HSEsol gives Sc substituting for Zr (4-fold site) in Zr5Ni4Al (space group P4/m) (1 in 15) a density of states within about 0.4 eV of the Fermi level of 0.476 states/eV per atom.
r2SCAN+rVV10 predicts that Ti2MnRh2AuAl2 (space group P-4m2) has a density of states within about 0.4 eV of the Fermi level of 0.360 states/eV per atom.
r2SCAN+SOC gives Cu incorporated on the Au sublattice in PdAuO2 (space group P63/mmc) (1 in 8) a density of states within about 0.4 eV of the Fermi level of 0.569 states/eV per atom.
v2-sregTM gives Hf2Nb2CN3 (space group P4/mmm) a density of states within about 0.4 eV of the Fermi level of 0.413 states/eV per atom.
r2SCAN+rVV10 gives Ba3Fe2InO9 (space group P-3m1) a density of states within about 0.4 eV of the Fermi level of 0.142 states/eV per atom, a spin polarisation near the Fermi level of 60.16 % and a largest spin moment on one atom of 3.010 μB.
HSE06 hybrid DFT gives a neutral Ni-site vacancy in Ni2AuIn (space group P4/mmm) (32-atom cell) (remark: doubtful: the average over energy may be far from the value at the Fermi level itself, and can even change the other way) a density of states within about 0.4 eV of the Fermi level of 0.275 states/eV per atom.
DFT (PBEsol) gives Bi substituting for As in Rh2AsSb (space group P21/c) (12.5% Bi) a density of states within about 0.4 eV of the Fermi level of 0.460 states/eV per atom.
rev-vdW-DF2 predicts that As incorporated on the Si sublattice in SrRh2SiGe (space group Cmme) (1 in 6) has a density of states within about 0.4 eV of the Fermi level of 0.559 states/eV per atom.
optPBE-vdW gives Al incorporated on the Pt sublattice (next to 2 Co and 10 Pt) in CoPt5 (space group P-62m) (1 in 30) a density of states within about 0.4 eV of the Fermi level of 1.374 states/eV per atom, a spin polarisation near the Fermi level of -32.46 % and a largest spin moment on one atom of 2.054 μB.
HSE06 hybrid DFT gives Se incorporated on the N sublattice (site 1 of 7) in ZrTi5NbN7 (space group Cm) (1 in 21) a density of states within about 0.4 eV of the Fermi level of 0.304 states/eV per atom.
DFT (PBEsol) gives Hf incorporated on the Zr sublattice in ZrTi3Au4 (space group P4mm) (1 in 4) a density of states within about 0.4 eV of the Fermi level of 0.594 states/eV per atom.
SCAN+rVV10 gives B incorporated on the C sublattice (next to 1 Si, 2 Ti and 1 W) in WTi2SiC4 (space group Pm) (1 in 16) a density of states within about 0.4 eV of the Fermi level of 0.302 states/eV per atom.